Ir5 Nb2 Ta2 [Immm]
functional: TM
remark: doubtful: it includes the strain energy of another functional's geometry
enthalpy of mixing ΔH<sub>mix</sub> from the I4/mmm end members Ta<sub>4</sub>Ir<sub>5</sub> and Nb<sub>4</sub>Ir<sub>5</sub>: -0.009 meV atom⁻¹

Ir5 Nb3 Ta1 [Imm2]
functional: TM
remark: doubtful: it includes the strain energy of another functional's geometry
enthalpy of mixing ΔH<sub>mix</sub> from the I4/mmm end members Ta<sub>4</sub>Ir<sub>5</sub> and Nb<sub>4</sub>Ir<sub>5</sub>: 0.741 meV atom⁻¹